DFT results

MgFe4(PO4)4 (Pm)
functional: r2SCAN+U shifted to the HSE06 gap
calculated absorption onset relative to the band gap: 1.56 eV
direct absorption onset at α = 10 μm⁻¹: 3.52 eV
direct absorption coefficient at 589 nm: 0.00 per μm
maximum theoretical PV efficiency for a 0.5-micrometer-thick absorber (direct absorption only): 2.5 %